NbGaSi (010) (Fdd2, orthorhombic)
functional: DFT-r2SCAN
remark: on (010), next to Ga and Nb
energy of H2's fragments side by side in r2SCAN: -0.47 eV

Hf2BN (R-3m, rhombohedral)
functional: DFT-r2SCAN
bulk modulus: 232 GPa

Cu3Ga4Se8 (P1)
functional: r2SCAN+rVV10
shear modulus: 25 GPa
Young's modulus: 66 GPa

Mg2Sc3Hf3N8 (C2/m)
functional: DFT-r2SCAN
shear modulus: 165 GPa
Young's modulus: 394 GPa

ThMgAsN (R-3m)
functional: DFT-r2SCAN
bulk modulus: 93 GPa

BaMgO2 (10-12) (P3121, trigonal)
functional: HSE06, as a correction to r2SCAN
remark: about 1.5 eV more on a face of like energy
ionisation energy by HSE06 at the most stable face: 4.43 eV
electron affinity by HSE06: -0.33 eV

Ca6MgO7 (R-3m, rhombohedral)
functional: DFT-r2SCAN
magnetic moment: 0.00 μB/atom

cuprous aluminum tetrachloride (I-4, tetragonal)
functional: DFT-HSE06
formation energy: -1.36 eV/atom

Li2GeI2Br2 (R-3m, rhombohedral)
functional: HSE06+D3
calculated least direct gap: 3.05 eV
calculated band gap with spin-orbit coupling: 2.65 eV
density: 4.23 g/cm³
energy above competing phases: 40 meV/atom

Ni12GaTe20Cl3 (C2/m)
functional: r2SCAN+rVV10
volume: 23.6 Å³/atom

BiMgTaO6 (P42nm, tetragonal)
functional: DFT-r2SCAN
magnetic moment: 0.00 μB/atom

Li7YZr2N6 (P-31m)
functional: DFT-r2SCAN
calculated band gap: 2.00 eV

Mn5SiB2 (I4/mcm)
functional: DFT-r2SCAN
bulk modulus: 164 GPa

Sc2Th3N6 (R-3c, rhombohedral)
functional: DFT-r2SCAN
magnetic moment: 0.00 μB/atom

MgTi4VC4N2 (P-3m1), (10-14) surface
functional: the study of adsorption in HSE06 (starting from r2SCAN's structures)
adsorption energy of H by HSE06: -0.71 eV
adsorption energy of Cl by HSE06: -0.61 eV
adsorption energy of H less that of Cl by HSE06: -0.11 eV

As2Se2S (100) (C2/m, monoclinic)
functional: r2SCAN+D4
ionization potential: 5.38 eV

TiSi39C40 (Pm, monoclinic)
functional: DFT-r2SCAN
formation energy: -0.29 eV/atom

Sc2Nb3Si4 (P41212, tetragonal)
functional: DFT-r2SCAN
volume: 16.8 Å³/atom

C5H6O2N2 (Ibam, orthorhombic)
functional: DFT-HSE06
calculated band gap: 4.46 eV

KNa3Be4Sb4 (P-3m1, trigonal)
functional: DFT-r2SCAN
calculated band gap: 1.14 eV

YPbSnGe (041) (Cmcm, orthorhombic)
functional: DFT-r2SCAN
work function: 4.00 eV

HfZn (310) (Pm-3m, cubic)
functional: DFT-r2SCAN
surface energy: 2.14 J/m2

Cu2Mg7O9 (I4/mmm)
functional: DFT-HSE06
calculated band gap: 3.15 eV

YNiGa2 (Cmcm, orthorhombic), compare: structure
functional: RPBE against the same structure relaxed again
energy in RPBE above the lower structure in its try's report: -4 meV per atom

Ti4TaN5 (I4/m, tetragonal)
functional: DFT-r2SCAN
volume: 9.7 Å³/atom

arsenic telluride (Pnma, orthorhombic)
functional: r2SCAN+rVV10
shear modulus: 13 GPa
Young's modulus: 34 GPa

ZrTi4N5 (I4/m)
functional: DFT-r2SCAN
formation energy: -1.90 eV/atom

Zr7C2N6 (P4332)
functional: DFT-PBEsol
magnetic moment: 0.00 μB/atom

Zr4W3Re5 (113) (Amm2, orthorhombic)
functional: DFT-r2SCAN
surface energy: 3.12 J/m2

CaCu5-type ThCo5 (30-31)
functional: DFT-r2SCAN
work function: 3.73 eV

Pa2GeO6 (P-1)
functional: r2SCAN+rVV10
bulk modulus: 107 GPa

MgNi3Cu2 (10-11) (R3m, rhombohedral)
functional: DFT-r2SCAN
surface energy: 1.75 J/m2